Relaxed structures from a DFT study of interstitial C near the interface of Al2O3 on 4H-SiC(0001)

They can include metastable forms and reference structures, such as a clean host or a free molecule. Learned potentials proposed many of the starting structures, and made any amorphous part.

A periodic cell (Al50C76H4O81Si75, charge -1, net moment 1 μB), relaxed in HSE06:
286
Lattice="11.0974 0 0 -0.4268 11.0892 0 0.2194 0.2714 24.2736" pbc="T T T"
C 8.16 0.783 0.127
C 10.311 3.066 0.217
C 7.298 3.732 0.215
C 4.265 4.423 0.18
C 6.468 6.64 0.226
C 0.419 8.192 0.213
C 5.57 9.612 0.185
C 0.039 0.075 0.286
C 5.159 1.5 0.319
C 3.41 7.503 0.264
C 8.663 8.897 0.253
C 2.568 10.467 0.265
C 2.199 2.322 0.369
C 1.275 5.219 0.367
C 9.444 5.962 0.429
Si 6.47 0.249 0.808
Si 8.592 2.506 0.791
Si 5.592 3.253 0.844
Si 4.721 6.176 0.763
Si 6.879 8.385 0.791
Si 0.444 1.824 0.88
Si 7.715 5.432 0.903
Si 1.687 6.998 0.864
Si 3.903 9.195 0.896
Si 0.858 9.883 0.883
Si 8.984 10.666 0.856
Si 3.474 1.056 0.981
Si 2.62 4.038 1.003
Si 9.897 7.683 0.99
Si 10.691 4.722 1.051
C 6.458 0.276 2.725
C 8.591 2.501 2.723
C 5.592 3.248 2.748
C 4.723 6.205 2.701
C 6.897 8.418 2.709
C 3.461 1.038 2.825
C 0.481 1.782 2.775
C 2.607 4.003 2.848
C 7.722 5.45 2.787
C 1.74 6.945 2.77
C 9.871 7.684 2.842
C 3.878 9.184 2.771
C 0.904 9.905 2.773
C 9.012 10.647 2.753
C 10.709 4.719 2.882
Si 1.746 0.537 3.418
Si 9.861 1.282 3.393
Si 6.884 2.007 3.363
Si 3.904 2.767 3.434
Si 8.988 4.212 3.431
Si 6.008 4.974 3.384
Si 3.037 5.737 3.414
Si 8.151 7.181 3.404
Si 5.176 7.926 3.351
Si 2.176 8.669 3.406
Si 10.289 9.419 3.414
Si 7.307 10.14 3.374
Si 4.333 10.89 3.41
Si 0.901 3.488 3.461
Si 0.051 6.455 3.458
C 1.755 0.53 5.304
C 9.869 1.276 5.292
C 6.881 2.004 5.269
C 3.899 2.751 5.314
C 0.909 3.482 5.334
C 9.006 4.218 5.315
C 6.018 4.97 5.279
C 3.04 5.715 5.305
C 0.054 6.445 5.331
C 8.156 7.183 5.292
C 5.174 7.921 5.257
C 2.183 8.659 5.295
C 10.294 9.413 5.297
C 7.308 10.136 5.27
C 4.321 10.881 5.293
Si 6.457 0.278 5.906
Si 3.466 1.023 5.928
Si 0.479 1.757 5.943
Si 8.579 2.495 5.926
Si 5.612 3.243 5.917
Si 2.619 3.983 5.941
Si 10.719 4.715 5.947
Si 7.727 5.459 5.918
Si 4.75 6.202 5.917
Si 1.76 6.937 5.942
Si 9.864 7.684 5.923
Si 6.877 8.414 5.908
Si 3.896 9.15 5.909
Si 0.904 9.89 5.926
Si 9.011 10.638 5.916
C 6.452 0.266 7.783
C 3.468 1.016 7.809
C 0.488 1.753 7.827
C 8.58 2.491 7.811
C 5.62 3.242 7.799
C 2.623 3.971 7.823
C 10.728 4.71 7.827
C 7.744 5.46 7.795
C 4.756 6.193 7.8
C 1.762 6.921 7.821
C 9.87 7.682 7.797
C 6.878 8.408 7.789
C 3.894 9.141 7.792
C 0.909 9.876 7.802
C 9.013 10.635 7.797
Si 8.143 0.761 8.434
Si 5.189 1.51 8.423
Si 10.29 2.977 8.445
Si 4.335 4.465 8.44
Si 9.447 5.963 8.438
Si 6.468 6.681 8.442
Si 3.471 7.416 8.437
Si 8.582 8.907 8.431
Si 5.6 9.63 8.438
Si 2.614 10.374 8.432
Si 10.731 11.107 8.437
Si 2.201 2.249 8.473
Si 7.322 3.751 8.453
Si 1.345 5.193 8.468
Si 0.479 8.151 8.451
C 8.121 0.751 10.318
C 5.198 1.515 10.284
C 10.272 2.971 10.329
C 4.343 4.454 10.325
C 9.47 5.982 10.304
C 6.479 6.671 10.321
C 3.464 7.395 10.32
C 0.489 8.132 10.345
C 8.576 8.912 10.304
C 5.586 9.608 10.327
C 2.612 10.365 10.31
C 10.735 11.085 10.322
C 2.218 2.245 10.401
C 7.334 3.774 10.359
C 1.356 5.167 10.37
Si 3.519 0.986 10.945
Si 0.473 1.737 10.925
Si 8.55 2.471 10.899
Si 5.633 3.232 10.915
Si 10.711 4.716 10.932
Si 4.777 6.185 10.925
Si 3.878 9.112 10.919
Si 8.996 10.633 10.896
Si 6.406 0.238 10.982
Si 2.664 3.973 11.008
Si 7.802 5.519 11.021
Si 1.766 6.889 10.964
Si 9.86 7.705 10.962
Si 6.874 8.391 10.976
Si 0.921 9.851 10.956
H 4.76 6.183 12.412
O 8.417 2.385 12.544
O 10.641 4.739 12.516
O 9.058 10.726 12.525
O 6.189 0.167 12.589
O 3.697 0.909 12.553
O 5.66 3.214 12.57
O 8.04 5.708 12.647
O 1.862 6.863 12.624
O 9.735 7.906 12.612
O 6.901 8.251 12.572
O 3.744 9.137 12.568
O 0.9 9.662 12.599
O 2.877 4.059 12.682
Al 4.222 10.721 13.416
H 1.793 1.567 13.544
Al 8.094 7.424 13.562
Al 9.548 1.095 13.728
Al 9.445 4.275 13.694
Al 2.075 8.481 13.655
Al 10.076 9.463 13.677
Al 7.051 2.521 13.828
Al 4.239 3.111 13.77
Al 2.567 5.47 13.959
O 10.304 2.697 14.081
O 10.354 11.108 14.447
O 8.001 1.099 14.648
C 1.959 1.562 14.638
O 7.88 3.911 14.588
O 8.658 8.894 14.609
O 2.766 9.986 14.595
O 2.825 7.126 14.749
O 3.337 1.913 14.836
O 5.583 2.387 14.798
O 4.042 4.651 14.777
O 0.458 8.89 14.818
Al 0.969 10.803 14.877
O 1.283 4.618 14.996
Al 0.632 2.875 15.071
O 9.826 5.39 15.063
O 7.581 6.852 15.248
O 5.063 10.695 15.15
Al 7.066 0.23 15.809
Al 7.961 5.209 15.783
Al 0.175 5.559 16.028
Al 4.656 1.494 16.058
Al 3.793 9.727 16.099
Al 8.104 8.431 16.223
Al 4.515 4.506 16.464
Al 2.838 7.246 16.502
O 10.86 2.46 16.647
O 0.975 6.967 16.672
Al 0.344 8.669 16.679
O 0.501 10.655 16.692
O 6.314 4.49 16.81
O 4.533 8.102 16.807
O 2.306 8.952 16.927
O 7.316 10.068 16.875
O 6.328 1.388 16.981
O 3.408 11.238 17.046
O 4.155 2.899 17.193
O 9.654 8.472 17.184
O 8.954 5.162 17.331
O 3.282 5.634 17.31
Al 0.18 0.991 17.523
Al 6.783 2.963 17.703
O 0.381 4.739 17.663
O 7.265 7.498 17.721
Al 10.016 3.642 17.788
Al 1.899 10.529 17.872
O 8.484 2.714 18.123
Al 5.607 7.844 18.203
O 1.794 1.197 18.357
Al 1.914 5.202 18.434
Al 8.646 6.566 18.364
O 10.042 0.208 18.547
Al 3.307 2.14 18.523
O 0.539 9.076 18.659
Al 7.093 10.382 18.668
O 5.518 9.537 18.899
Al 9.867 9.12 19.006
O 2.403 3.585 19.208
O 10.595 2.69 19.268
Al 9.121 1.532 19.408
O 6.137 3.499 19.387
O 2.63 10.082 19.4
O 4.573 1.219 19.516
O 5.35 6.503 19.515
O 9.796 7.301 19.466
O 7.352 0.862 19.585
O 8.156 9.363 19.615
O 1.692 6.461 19.71
Al 4.269 10.506 19.684
O 8.123 5.564 19.756
Al 1.761 8.45 19.837
Al 6.469 5.155 19.932
Al 1.024 2.847 20.076
Al 5.909 2.075 20.455
O 3.385 8.179 20.577
Al 9.406 6.312 20.933
O 1.498 1.384 21.05
Al 4.406 6.921 21.048
O 10.186 9.735 20.963
O 9.598 1.197 21.217
O 0.692 4.178 21.194
Al 1.488 5.819 21.432
Al 8.498 9.211 21.409
Al 11.13 0.299 21.496
O 1.354 9.06 21.538
O 4.497 10.347 21.452
O 4.413 2.576 21.631
O 3.415 5.5 21.617
O 8.258 7.424 21.721
O 7.186 2.358 21.809
O 6.446 5.168 21.779
O 10.996 6.837 21.756
O 5.707 7.891 21.865
O 9.237 4.702 22.014
Al 3.012 9.345 22.036
O 7.254 10.374 21.986
Al 2.978 1.457 22.117
Al 8.239 0.961 22.381
Al 7.645 3.973 22.518
Al -0.026 8.523 22.539
Al 5.736 9.609 22.49
Al 3.924 4.078 22.619
Al 6.865 6.797 22.569
Al 10.835 4.208 22.723
O 2.734 10.971 23.041
O 0.366 0.33 23.149
O 3.51 8.063 23.128
O 9.35 9.142 23.131
O 2.593 2.816 23.192
O 1.22 5.257 23.229
H 5.352 1.769 23.5
H 9.718 6.278 23.615

A periodic cell (Al50C76H4O81Si75, charge -2), relaxed in HSE06:
286
Lattice="11.0974 0 0 -0.4268 11.0892 0 0.2194 0.2714 24.2736" pbc="T T T"
C 8.156 0.777 0.114
C 10.308 3.065 0.217
C 7.296 3.731 0.214
C 4.256 4.429 0.187
C 6.468 6.636 0.236
C 0.416 8.194 0.213
C 5.573 9.601 0.202
C 2.567 10.475 0.245
C 0.034 0.071 0.285
C 5.157 1.501 0.32
C 3.404 7.5 0.296
C 8.658 8.892 0.26
C 2.193 2.321 0.364
C 1.269 5.219 0.36
C 9.441 5.963 0.432
Si 6.469 0.247 0.801
Si 8.588 2.5 0.783
Si 5.587 3.256 0.839
Si 4.718 6.178 0.775
Si 6.879 8.38 0.805
Si 0.441 1.822 0.875
Si 7.714 5.43 0.906
Si 1.679 6.998 0.87
Si 3.898 9.199 0.898
Si 0.859 9.886 0.875
Si 8.978 10.665 0.852
Si 3.469 1.058 0.973
Si 2.611 4.038 1.002
Si 10.687 4.722 1.046
Si 9.897 7.685 0.99
C 6.455 0.282 2.725
C 8.586 2.505 2.722
C 5.588 3.255 2.749
C 4.721 6.211 2.712
C 6.893 8.421 2.723
C 3.458 1.044 2.823
C 0.476 1.786 2.775
C 2.601 4.009 2.849
C 7.719 5.454 2.793
C 1.732 6.95 2.779
C 9.867 7.69 2.846
C 3.873 9.194 2.777
C 0.902 9.911 2.772
C 9.006 10.652 2.755
C 10.704 4.724 2.881
Si 1.743 0.543 3.415
Si 9.856 1.287 3.392
Si 6.879 2.014 3.362
Si 3.899 2.774 3.432
Si 8.984 4.217 3.43
Si 6.004 4.981 3.388
Si 3.031 5.744 3.416
Si 8.148 7.188 3.409
Si 5.17 7.936 3.358
Si 2.172 8.677 3.408
Si 10.287 9.427 3.414
Si 7.303 10.148 3.378
Si 4.33 10.899 3.411
Si 0.895 3.493 3.459
Si 0.045 6.462 3.461
C 1.752 0.543 5.304
C 9.863 1.289 5.294
C 6.875 2.018 5.271
C 3.894 2.764 5.314
C 0.903 3.495 5.334
C 8.999 4.23 5.316
C 6.011 4.982 5.284
C 3.035 5.728 5.306
C 0.047 6.458 5.335
C 8.15 7.196 5.297
C 5.168 7.937 5.266
C 2.179 8.674 5.3
C 10.29 9.427 5.301
C 7.303 10.151 5.277
C 4.319 10.896 5.298
Si 6.454 0.295 5.915
Si 3.462 1.036 5.929
Si 0.475 1.77 5.942
Si 8.573 2.509 5.929
Si 5.606 3.257 5.921
Si 2.613 3.998 5.94
Si 10.712 4.728 5.946
Si 7.72 5.472 5.922
Si 4.744 6.218 5.92
Si 1.756 6.951 5.943
Si 9.858 7.699 5.926
Si 6.872 8.43 5.914
Si 3.89 9.168 5.918
Si 0.902 9.905 5.931
Si 9.006 10.654 5.92
C 6.448 0.292 7.797
C 3.464 1.035 7.809
C 0.485 1.769 7.824
C 8.571 2.512 7.814
C 5.612 3.26 7.803
C 2.617 3.993 7.821
C 10.717 4.728 7.822
C 7.732 5.479 7.797
C 4.749 6.217 7.802
C 1.758 6.941 7.82
C 9.862 7.703 7.798
C 6.874 8.432 7.795
C 3.887 9.168 7.806
C 0.907 9.896 7.81
C 9.009 10.657 7.803
Si 5.177 1.533 8.434
Si 10.284 2.995 8.441
Si 4.33 4.489 8.442
Si 9.436 5.983 8.437
Si 6.459 6.707 8.447
Si 3.465 7.441 8.446
Si 0.473 8.168 8.448
Si 8.578 8.933 8.441
Si 5.597 9.655 8.448
Si 10.726 11.124 8.444
Si 8.143 0.785 8.451
Si 2.199 2.269 8.464
Si 7.311 3.771 8.463
Si 1.332 5.216 8.464
Si 2.609 10.403 8.454
C 8.126 0.782 10.344
C 5.178 1.542 10.299
C 10.276 2.981 10.313
C 4.335 4.486 10.322
C 9.452 6.003 10.297
C 6.466 6.709 10.321
C 3.458 7.433 10.331
C 0.483 8.15 10.331
C 8.578 8.947 10.315
C 5.588 9.645 10.334
C 10.739 11.11 10.323
C 2.215 2.274 10.374
C 7.321 3.798 10.367
C 1.333 5.198 10.36
C 2.608 10.406 10.35
Si 0.485 1.76 10.907
Si 8.556 2.511 10.916
Si 5.617 3.262 10.948
Si 10.685 4.729 10.927
Si 4.768 6.215 10.931
Si 3.883 9.151 10.942
Si 9.01 10.665 10.937
Si 6.406 0.279 10.974
Si 3.501 1.04 10.984
Si 2.644 4.007 10.976
Si 7.78 5.55 11.026
Si 1.759 6.915 10.964
Si 9.855 7.72 10.957
Si 6.877 8.426 10.985
Si 0.909 9.857 10.961
H 0.511 1.721 12.379
H 4.749 6.207 12.417
O 10.545 4.7 12.498
O 6.184 0.262 12.585
O 3.639 1.044 12.647
O 8.458 2.478 12.567
O 5.608 3.203 12.587
O 2.811 4.072 12.63
O 7.971 5.763 12.637
O 1.86 6.881 12.617
O 9.75 7.904 12.599
O 6.918 8.318 12.58
O 3.781 9.217 12.582
O 0.874 9.612 12.595
O 9.129 10.77 12.564
Al 4.261 10.761 13.436
Al 8.121 7.458 13.548
Al 9.397 4.135 13.69
Al 1.969 8.461 13.721
Al 10.245 9.423 13.716
Al 9.651 1.062 13.806
Al 6.942 2.446 13.783
Al 3.937 2.894 13.769
Al 2.579 5.471 13.919
O 10.415 2.663 14.118
O 10.638 11.137 14.383
O 8.024 1.043 14.611
O 7.795 3.829 14.579
O 8.739 8.932 14.603
O 2.681 10.058 14.588
O 5.368 2.094 14.651
O 3.983 4.54 14.745
O 2.864 7.128 14.736
O 1.194 4.73 14.827
O 0.433 8.588 14.807
Al 1.245 11.207 14.949
O 9.722 5.345 15.011
C 2.592 1.908 15.058
Al 0.764 2.931 15.119
O 5.097 10.515 15.106
O 7.585 6.879 15.219
Al 7.884 5.187 15.739
Al 6.654 11.237 15.766
Al 0.099 5.595 15.903
Al 4.638 1.42 16.126
Al 3.802 9.663 16.086
Al 8.153 8.415 16.202
O 2.12 2.772 16.275
Al 4.494 4.479 16.421
Al 2.904 7.202 16.488
O 10.728 2.298 16.579
Al 0.413 8.632 16.642
O 0.614 10.682 16.62
O 6.284 4.472 16.737
O 1.038 6.851 16.79
O 4.557 8.053 16.809
O 6.341 1.333 16.881
O 2.314 8.893 16.881
O 7.342 10.016 16.859
O 9.718 8.468 17.145
O 3.459 11.141 17.062
O 4.363 2.866 17.271
O 8.848 5.112 17.293
O 3.275 5.596 17.267
Al 0.143 0.912 17.511
O 0.227 4.681 17.471
Al 6.677 2.914 17.685
Al 9.917 3.554 17.673
O 7.301 7.466 17.705
Al 2.74 2.498 17.877
Al 1.942 10.515 17.913
O 8.406 2.659 18.069
Al 1.689 5.374 18.234
Al 5.646 7.8 18.195
O 1.725 1.145 18.407
Al 8.643 6.496 18.352
O 9.633 11.2 18.545
O 0.566 9.108 18.634
Al 7.127 10.311 18.663
O 5.562 9.453 18.925
O 2.158 3.718 19.01
Al 9.884 9.095 18.963
O 10.538 2.668 19.212
Al 9.105 1.482 19.356
O 6.152 3.487 19.397
O 9.825 7.251 19.419
O 2.705 9.982 19.386
O 7.466 0.759 19.54
O 5.376 6.469 19.509
O 8.185 9.276 19.605
O 4.727 1.062 19.723
O 1.602 6.49 19.652
Al 4.336 10.444 19.743
O 8.144 5.532 19.768
Al 1.761 8.438 19.835
Al 6.49 5.123 19.934
Al 0.969 2.855 20.026
Al 5.826 2.12 20.507
O 3.326 8.071 20.634
Al 9.423 6.298 20.916
O 1.467 1.418 21.048
Al 4.422 6.868 21.03
O 10.189 9.713 20.986
O 9.605 1.183 21.208
O 0.679 4.175 21.178
Al 1.483 5.819 21.375
Al 8.502 9.182 21.394
Al 11.133 0.297 21.489
O 1.348 9.09 21.534
O 4.493 10.189 21.51
O 3.388 5.479 21.59
O 4.395 2.654 21.65
O 11.001 6.841 21.749
O 8.267 7.395 21.715
O 7.173 2.334 21.81
O 6.459 5.14 21.783
O 5.701 7.82 21.89
Al 2.995 1.471 22.047
O 9.243 4.688 22.025
O 7.252 10.328 21.988
Al 3.006 9.296 22.055
Al 8.231 0.929 22.341
Al 7.654 3.944 22.512
Al -0.035 8.543 22.52
Al 5.75 9.538 22.517
Al 3.879 4.095 22.631
Al 6.885 6.756 22.575
Al 10.846 4.199 22.715
O 2.731 10.989 23.025
O 0.34 0.286 23.15
O 9.333 9.112 23.141
O 2.581 2.8 23.191
O 1.222 5.251 23.221
O 3.489 8.033 23.169
H 5.346 1.774 23.5
H 9.716 6.279 23.618

A periodic cell (Al50C76H4O81Si75, charge -2), relaxed in HSE06:
286
Lattice="11.0974 0 0 -0.4268 11.0892 0 0.2194 0.2714 24.2736" pbc="T T T"
C 8.158 0.781 0.126
C 10.31 3.065 0.213
C 7.296 3.731 0.213
C 4.263 4.421 0.18
C 6.466 6.639 0.225
C 0.416 8.191 0.211
C 5.568 9.611 0.184
C 0.038 0.073 0.285
C 5.157 1.499 0.318
C 3.408 7.503 0.263
C 8.661 8.896 0.251
C 2.567 10.466 0.263
C 2.197 2.321 0.368
C 1.274 5.219 0.369
C 9.442 5.96 0.427
Si 6.467 0.248 0.81
Si 8.59 2.504 0.792
Si 5.59 3.251 0.846
Si 4.719 6.175 0.765
Si 6.876 8.383 0.793
Si 0.442 1.822 0.881
Si 7.713 5.431 0.905
Si 1.685 6.998 0.866
Si 3.901 9.194 0.898
Si 0.856 9.882 0.884
Si 8.982 10.664 0.857
Si 3.471 1.055 0.983
Si 2.618 4.036 1.005
Si 9.895 7.681 0.99
Si 10.689 4.72 1.052
C 6.454 0.274 2.724
C 8.587 2.499 2.721
C 5.588 3.246 2.748
C 4.719 6.202 2.7
C 6.893 8.415 2.708
C 3.457 1.035 2.824
C 0.477 1.78 2.773
C 2.603 4 2.848
C 7.718 5.447 2.786
C 1.737 6.943 2.769
C 9.867 7.682 2.839
C 3.874 9.183 2.77
C 0.9 9.903 2.772
C 9.008 10.645 2.752
C 10.705 4.716 2.88
Si 1.742 0.535 3.422
Si 9.857 1.279 3.397
Si 6.88 2.005 3.366
Si 3.899 2.764 3.439
Si 8.984 4.21 3.434
Si 6.004 4.972 3.387
Si 3.032 5.734 3.419
Si 8.147 7.179 3.406
Si 5.171 7.924 3.354
Si 2.172 8.666 3.41
Si 10.285 9.417 3.417
Si 7.303 10.138 3.377
Si 4.328 10.888 3.415
Si 0.897 3.485 3.465
Si 0.047 6.453 3.46
C 1.749 0.527 5.303
C 9.863 1.273 5.29
C 6.874 2.001 5.267
C 3.892 2.748 5.316
C 0.903 3.478 5.333
C 9 4.215 5.313
C 6.012 4.966 5.279
C 3.034 5.709 5.306
C 0.048 6.442 5.327
C 8.15 7.18 5.29
C 5.168 7.917 5.257
C 2.177 8.656 5.294
C 10.288 9.41 5.296
C 7.301 10.133 5.269
C 4.314 10.879 5.295
Si 6.451 0.275 5.913
Si 3.456 1.02 5.941
Si 8.574 2.491 5.932
Si 5.605 3.239 5.923
Si 7.722 5.455 5.922
Si 4.743 6.197 5.922
Si 1.754 6.933 5.947
Si 9.859 7.682 5.927
Si 6.87 8.411 5.911
Si 3.889 9.147 5.914
Si 0.899 9.889 5.932
Si 9.004 10.637 5.922
Si 0.473 1.754 5.954
Si 2.61 3.976 5.952
Si 10.715 4.712 5.951
C 6.443 0.264 7.786
C 3.454 1.015 7.816
C 0.478 1.747 7.825
C 8.572 2.487 7.807
C 5.61 3.237 7.8
C 2.611 3.961 7.829
C 10.723 4.707 7.821
C 7.736 5.456 7.793
C 4.748 6.186 7.802
C 1.754 6.917 7.821
C 9.863 7.679 7.795
C 6.87 8.403 7.787
C 3.887 9.137 7.793
C 0.902 9.874 7.8
C 9.003 10.632 7.795
Si 8.138 0.759 8.441
Si 5.174 1.505 8.43
Si 4.32 4.455 8.447
Si 9.443 5.956 8.44
Si 6.46 6.676 8.445
Si 3.462 7.412 8.44
Si 8.575 8.905 8.432
Si 5.592 9.626 8.441
Si 2.603 10.373 8.438
Si 2.173 2.239 8.515
Si 10.288 2.97 8.46
Si 7.315 3.745 8.454
Si 1.337 5.186 8.472
Si 0.472 8.151 8.455
Si 10.723 11.109 8.458
C 8.118 0.75 10.325
C 5.186 1.51 10.289
C 10.264 2.974 10.31
C 4.33 4.447 10.329
C 9.462 5.979 10.302
C 6.468 6.666 10.322
C 3.455 7.391 10.321
C 0.483 8.125 10.346
C 8.562 8.901 10.299
C 5.578 9.604 10.327
C 2.602 10.362 10.313
C 10.721 11.071 10.312
C 2.181 2.23 10.426
C 7.321 3.772 10.356
C 1.348 5.16 10.371
Si 8.565 2.483 10.885
Si 5.625 3.226 10.914
Si 10.699 4.694 10.925
Si 4.765 6.176 10.924
Si 3.866 9.111 10.916
Si 0.899 9.858 10.95
Si 9.003 10.622 10.893
Si 6.403 0.238 10.98
Si 3.491 0.995 10.951
Si 2.644 3.946 11.012
Si 7.796 5.514 11.018
Si 1.756 6.878 10.963
Si 9.852 7.7 10.957
Si 6.867 8.387 10.976
Si 0.4 1.709 11.182
H 4.75 6.181 12.412
O 8.447 2.427 12.537
O 10.638 4.745 12.512
O 9.033 10.674 12.526
O 6.186 0.157 12.587
O 3.694 0.912 12.562
O 5.667 3.21 12.569
O 8.035 5.713 12.646
O 1.863 6.857 12.625
O 9.732 7.901 12.608
O 6.893 8.247 12.574
O 3.738 9.134 12.568
O 0.902 9.654 12.598
O 2.88 4.058 12.69
Al 4.221 10.723 13.408
Al 9.654 1.156 13.617
H 1.789 1.591 13.584
Al 8.098 7.427 13.556
Al 2.077 8.482 13.643
Al 9.448 4.302 13.699
Al 10.067 9.481 13.659
Al 7.088 2.523 13.828
Al 4.252 3.104 13.766
Al 2.573 5.469 13.949
O 10.28 2.763 14.182
O 10.37 11.119 14.434
O 8.054 1.106 14.602
O 7.875 3.937 14.591
O 8.672 8.888 14.611
O 2.778 9.988 14.598
C 1.977 1.57 14.675
O 2.835 7.128 14.745
O 5.61 2.389 14.796
O 4.05 4.648 14.779
O 0.467 8.891 14.816
O 3.361 1.915 14.855
Al 0.978 10.809 14.855
O 1.29 4.636 15.009
Al 0.648 2.889 15.093
O 9.819 5.452 15.056
O 5.075 10.714 15.153
O 7.559 6.868 15.252
Al 7.113 0.246 15.765
Al 7.963 5.231 15.778
Al 0.171 5.58 16.02
Al 4.691 1.483 16.05
Al 3.808 9.734 16.095
Al 8.108 8.436 16.215
Al 4.524 4.504 16.46
Al 2.848 7.248 16.494
O 10.891 2.47 16.684
O 0.986 6.975 16.677
Al 0.352 8.675 16.663
O 0.511 10.643 16.688
O 6.318 4.502 16.82
O 4.547 8.104 16.802
O 2.324 8.953 16.931
O 7.33 10.076 16.861
O 6.365 1.385 16.969
O 3.428 11.239 17.06
O 4.186 2.895 17.198
O 9.661 8.47 17.186
O 8.957 5.166 17.328
O 3.29 5.636 17.31
Al 0.196 0.979 17.506
Al 6.793 2.967 17.69
O 0.375 4.759 17.666
O 7.275 7.506 17.729
Al 10.024 3.648 17.794
Al 1.911 10.524 17.869
O 8.491 2.72 18.124
Al 5.616 7.847 18.197
O 1.802 1.189 18.359
Al 1.916 5.207 18.424
Al 8.657 6.571 18.358
O 10.058 0.22 18.549
Al 3.315 2.133 18.509
Al 7.1 10.393 18.649
O 0.547 9.078 18.662
O 5.528 9.541 18.895
Al 9.875 9.121 18.998
O 2.405 3.582 19.193
O 10.584 2.717 19.297
Al 9.13 1.541 19.406
O 6.148 3.499 19.386
O 2.637 10.081 19.404
O 4.581 1.219 19.517
O 5.358 6.504 19.513
O 9.801 7.307 19.468
O 7.359 0.866 19.584
O 8.165 9.378 19.608
O 1.697 6.461 19.711
Al 4.276 10.508 19.678
O 8.133 5.567 19.752
Al 1.767 8.448 19.834
Al 6.479 5.155 19.923
Al 1.03 2.85 20.072
Al 5.92 2.074 20.447
O 3.391 8.175 20.575
Al 9.409 6.314 20.93
O 1.5 1.386 21.05
Al 4.413 6.917 21.043
O 10.193 9.733 20.968
O 9.599 1.192 21.22
O 0.708 4.178 21.198
Al 1.493 5.821 21.431
Al 8.5 9.215 21.402
O 4.501 10.345 21.449
Al 11.132 0.3 21.495
O 1.359 9.053 21.537
O 4.416 2.577 21.631
O 3.421 5.5 21.616
O 8.258 7.427 21.715
O 7.189 2.358 21.809
O 6.453 5.17 21.774
O 10.997 6.836 21.757
O 5.709 7.89 21.864
O 9.241 4.702 22.012
Al 3.016 9.344 22.032
O 7.254 10.373 21.984
Al 2.982 1.457 22.114
Al 8.24 0.959 22.382
Al 7.648 3.974 22.517
Al -0.026 8.527 22.536
Al 5.737 9.607 22.49
Al 3.924 4.076 22.619
Al 6.869 6.797 22.568
Al 10.84 4.209 22.721
O 2.736 10.97 23.038
O 0.368 0.322 23.147
O 3.511 8.063 23.128
O 9.347 9.14 23.129
O 2.594 2.814 23.19
O 1.223 5.259 23.23
H 5.35 1.768 23.499
H 9.716 6.276 23.614
